According to PET-MAD-S 1.6 (machine-learned potential), Pt2Ti4SiGe3 [Amm2, no. 38] has a transverse speed of sound in a polycrystal of 2.822 km/s and an elastic Debye temperature of 375.1 K. According to r²SCAN, AlFeCu2O4 [P-3m1, no. 164] has a largest spin moment on one atom of 4.003 μB. At the GGA-PBEsol level, the (010) face of Ti2HfSe [Cmcm, no. 63] (14.6 Å thick film) shows a work function of 3.78 eV. According to TM, I substituting for Te (next to 3 In, 2 Pb and 1 Th) in ThIn2PbTe4 [P2/m] (1 in 16) (remark: doubtful) has a net spin moment of the cell of 0.167 μB and a largest spin moment on one atom of 0.029 μB.